Simulation summary

Formula  System  Theory  Remark  Result
β-trisilicon tetranitride  complex of a vacant nitrogen site and hydrogen at an interstitial site, nitrogen site having 3 silicon neighbours, mean distance 1.73 Å, excess of spin-up over spin-down worth 1 μB at charge +1 and 0 μB at charge 0, charge 0 relaxed to a metastable form  r2SCAN  one charge is never the lowest (negative U); this method missed its lab check  donor level (1+/0) above Ev 1.28 eV; donor level (1+/0) below Ec 3.71 eV
tetragonal rutile tin(IV) oxide  complex of an aluminum-on-tin substitution and a zinc-on-tin substitution, charge -2, spin 1/2, about Cs symmetry, nucleus: Sn with 6 O at 2.06 to 2.10 Å, 3.56 Å from the atom with the most spin  HSE06  the isotropic part lacks core polarization  smallest-magnitude principal value of the ¹¹⁹Sn hyperfine tensor 16.8 MHz; A(¹¹⁹Sn) principal value (middle in magnitude) 17.9 MHz; principal ¹¹⁹Sn hyperfine coupling constant of largest magnitude 18.5 MHz